Crystal  Symmetry  System  Theory  Remark  Result
BaCuPbO4  I4mm, No. 107  biaxial ε_∥ = +0.75%, (100) plane  DFT (PBEsol)  -  density of states within about 0.2 eV of the Fermi level 0.390 states/eV per atom; energy relative to the unstrained cell 0.581 meV/atom
NiRhAl3  P3m1, No. 156  -  DFT (PBEsol)  -  density of states within about 0.2 eV of the Fermi level 0.394 states/eV per atom
HfTiSSe3  P3m1, No. 156  -  vdW-DF2  -  density of states within about 0.2 eV of the Fermi level 0.132 states/eV per atom
Ba2CrReO6  Fm-3m, No. 225  -  revTPSS  doubtful  density of states within about 0.2 eV of the Fermi level 0.289 states/eV per atom; spin polarisation near the Fermi level -100 %; largest spin moment on one atom 2.440 μB